Simulation summary

[DFT (r2SCAN)] Cs3Au2N3 (C2/m): calculated bandgap = 1.95 eV
[r2SCAN+rVV10] ordered In0.5Ga0.5TeI (P3m1, trigonal): mean atomic volume = 37.1 A^3/atom